bare Rh(111), ordered monolayer of the amine C8H19N (R-NH2 → RNH2*, R = octyl), 5.36 molecules per nm², 1 per cell; rev-vdW-DF2; number of gauche bonds in the tails 0 per cell; mean number of bonds to the surface 1 per molecule; bond length from the molecule's N to the surface's Rh 2.16 Å